- gas-phase dissociation AlMe2Cl → AlMeCl + CH3: B2GP-PLYP-D3(BJ)//ωB97X-D3(BJ) (remark: not checked against measurements) bond strength (BDE, 0 K) 3.46 eV
- wurtzite AlN doped with 8.33% In on the cation sites, (0001) film biaxially strained by -2%, one Al₄₄In₄N₄₈ SQS, P reversal in 48 f.u., lowest path found, path unconstrained: DFT (LDA) (remark: not checked against measurements) ferroelectric switching energy barrier 103.5 meV per formula unit
- wz-CoO(0001) with 5.7 bridging OH nm⁻², as a model of the native oxide on cobalt, reaction aniline → NHPh* + H* (by N-H scission), supercell area of 1.40 nm²: r²SCAN+rVV10 (remark: this method missed its lab check on barriers; a lower path may exist) apparent activation energy relative to the separated reactants -0.53 eV
- carbon in Fd3̄m, substitutional nitrogen (N_C), charge 0, spin 1/2, about C3v symmetry, nucleus: C with 4 C at 1.54 to 1.55 Å, 2.52 Å from the atom with the most spin, mean of 6 alike: hybrid DFT (HSE06) ¹³C Fermi contact term a 9.43 MHz, ¹³C anisotropic hyperfine parameter b (A∥ = a + 2b) 1.17 MHz, net unpaired spin inside the atomic Voronoi polyhedron 0.009 electrons, Ns↑ − Ns↓ in the atom's PAW sphere 0.001 electrons, p-projected spin magnetization within the atom's PAW sphere 0.005 electrons
- benzaldehyde adsorbed on amorphous Si2N2O with 1.7 NH2, 3.4 OH and 3.4 NH per nm², coverage 0.85 per nm², intact: RPBE-D3//r²SCAN+rVV10 (remark: not checked against measurements; one small patch, and a learned potential made the glass; the surface is metastable, as it has a lower form) adsorption energy, defined as E(adsorbate/surface) − E(surface) − E(free adsorbate) -0.82 eV
- Ge (Fd-3m) doped with 0.781 at.% substitutional In (3.4×10²⁰ cm⁻³), periodic dopants in the neutral charge state, undoped r2SCAN lattice vectors, spin-orbit effects omitted, bottom of the conduction band taken at L: DFT (r2SCAN) (remark: not checked against measurements) EV − EF 0.208 eV, E_CBM − EF 0.605 eV
- gaseous SnHI, name: hydridoiodotin: ωB97M-V//ωB97X-D3(BJ) multiplicity of the most stable spin state 1
- amorphous In-Ga-Zn oxide (In:Ga:Zn = 2:1:1), hydroxyl's O at an O vacancy holding two H (charge +2): HSE06 ΔSCF on r²SCAN geometries (remark: a learned potential made the glass; without the cell's charged background, about 0.2 eV higher per unit of positive charge; some sites include a lasting rearrangement of the glass) average O 1s binding energy shift of 7 sites with respect to the O average in the defect-free film 1.71 eV, shift in O 1s core-electron binding energy (ΔCEBE) from the O average of the film without defects, minimum of 7 sites 1.20 eV, O 1s core-level binding energy shift relative to the O average in the defect-free film (maximum over 7 sites) 2.13 eV
- TiSi in Pnma, interstitial C: RPBE (remark: not checked against measurements) formation energy above that of the most favorable C site, at the Ti-rich extreme where the formation energy of a native defect falls to zero 1.60 eV, formation energy above that of the most favorable C site, at the Si-rich extreme where the formation energy of a native defect falls to zero 0.00 eV, ΔEf relative to the most stable C site (midpoint chemical potentials) 0.00 eV
- water-solvated [Cu(C₃H₆NO₃)(H₂O)₂] complex, distorted seesaw, singlet, ligand bound by 1 alcohol OH and 1 amine N, protonated at coordinated alcohol O; ligand, in any protonation state: L-serinate: B3LYP-D4/C-PCM with no outer waters (remark: a structure keeps a stray imaginary mode) r(Cu–N_amine) 1.982 Å, bond length from Cu to the ligand's alcohol OH 2.521 Å, shortest Cu–OH2 bond length 2.001 Å, maximum Cu–O(water) bond length 2.344 Å
- beta-gallium sesquioxide in C2/m, gallium-vacancy-assisted migration of gallium-site aluminum, path: the lowest for long-range travel along one line, charge -3: DFT (PBEsol) (remark: depends on the cell's size; a rival form or path lies close; not checked against measurements) ΔVm (> 0 if the migration barrier rises under compression) 5.1 Å^3, biaxial strain sensitivity of the activation energy for migration, (001) plane, tension positive -42 meV/%, slope of the hopping barrier versus tensile strain for uniaxial loading along [100] 91 meV/%
- bare W(110), ZrCl4 adsorbed on a full inhibitor layer of butanethiol (bound by BuSH → C4H9* + S* + ½ H2; 2.7 per nm²), 1.48 nm² cell: rev-vdW-DF2//r²SCAN+rVV10 (remark: not checked against measurements) energy of molecular adsorption, with negative values meaning bound -0.85 eV
- S-adsorbed Ni(100) (θ = 4.2 S/nm², initially adsorbate-free surface), reaction 1/2 S2(g) → S(surface), cell area 0.96 nm²: rev-vdW-DF2//r²SCAN+rVV10 (remark: r2SCAN+rVV10 missed its lab check; its electronic state is in doubt) mean differential reaction energy over the range from zero to this coverage -3.55 eV, coverage-averaged reaction energy, 1.0 nm⁻² → this coverage -3.54 eV
- O interstitial in amorphous In-Zn-O (In:Zn = 2:1), at a site where it rests at charge 0 as a peroxide ion, with O bonded to In at 2.22 Å, In at 2.25 Å, and O bonded to In at 2.22 Å, In at 2.31 Å, Zn at 2.40 Å: HSE06 (relaxed in HSE06) (remark: a learned potential made the glass; not checked against measurements, and a related check on crystals missed; the RPA puts such levels lower in energy; one site in one model) E_CBM - E(0/2-) 0.62 eV
- wurtzite AlN with In on 33.3% of the cation sites, (0001) film at -1% biaxial strain, one quasi-random Al32In16N48 cell, single domain: r²SCAN+rVV10 (remark: not checked against measurements) elastic stiffness C11 342 GPa, elastic stiffness C12 143 GPa, elastic stiffness C13 108 GPa, elastic stiffness C33 356 GPa, elastic stiffness C44 86 GPa
- Al₄Ca intermetallic in I4/mmm, interstitial nitrogen atom (Nᵢ): r²SCAN + defect scattering theory (remark: not checked against measurements) direction-averaged residual resistivity per atomic percent in the dilute limit 32.6 μΩ cm per at.%, a-axis residual resistivity per atomic percent in the dilute limit 18.0 μΩ cm per at.%, dilute-limit defect resistivity per at.% for current along c 61.9 μΩ cm per at.%